HSE06@PBE predicts that Cs2SiF6 in No. 225 (under 2.5 GPa pressure) has a calculated smallest direct gap of 10.01 eV.
PBE0@PBE gives ordered Sn0.5Ge0.5Si2N4 in No. 6 (biaxially strained by -3% in the (001) plane) a calculated smallest direct gap of 4.777 eV.
revPBE gives LaSb5O12 in R-3m a calculated smallest direct gap of 2.558 eV.
DFT-PBE predicts that ordered K0.5Li0.5TaS3 in No. 146 has a calculated smallest direct gap of 1.012 eV.
GLLB-SC gives PbHg3Se2Te2 in No. 8 a calculated smallest direct gap of 0.873 eV.
HSE06+D3(BJ) gives ordered AlTe0.25Se0.25S0.5 in No. 156 (uniaxial strain ∥ [1-100]: -1.5%) a calculated smallest direct gap of 1.810 eV.
GW (G0W0@PBE) gives ordered AlP0.5As0.5 in No. 160 (uniaxial strain ∥ [1-100]: -1%) a calculated smallest direct gap of 2.921 eV.
PBE0@PBE predicts that BaLiTeF in P4/nmm (-0.8% biaxial strain in the (110) plane) has a calculated smallest direct gap of 4.045 eV.
hybrid DFT (HSE06) predicts that ScAlN2 in R-3m has a calculated smallest direct gap of 3.906 eV.
PBE0@PBE gives Al5GaN6 in No. 157 a calculated smallest direct gap of 5.591 eV.
HSE06@PBE gives GeSiN2O in No. 9 a calculated smallest direct gap of 5.619 eV.
DFT-PBEsol predicts that ordered Al0.5Ga0.5BN2 in No. 38 has a calculated smallest direct gap of 3.108 eV.
r2SCAN+D3(BJ) predicts that ordered GaSe0.25S0.75 in No. 156 has a calculated smallest direct gap of 1.886 eV.
rev-vdW-DF2 predicts that In2VPO8 in Amm2 (+3.6% biaxial strain in the (001) plane, other dimensions held) has a calculated smallest direct gap of 2.206 eV.
DFT-PBEsol gives ordered Al0.75Ga0.25P in No. 215 a calculated smallest direct gap of 1.492 eV.
HSE06@PBE gives LaLuF6 in No. 10 (uniaxial strain ∥ [010]: +0.8%) (remark: doubtful: the result may have an error that comes from the set-up or the analysis) a calculated smallest direct gap of 11.09 eV.